DFT results

Al$_{2}$PBi (R$\bar{3}$m), -1.2% (0001) biaxial strain; GGA-PBE (remark: doubtful: it includes the strain energy of another functional's geometry); energy difference ΔE with respect to the unstrained lattice: 5.139 meV atom⁻¹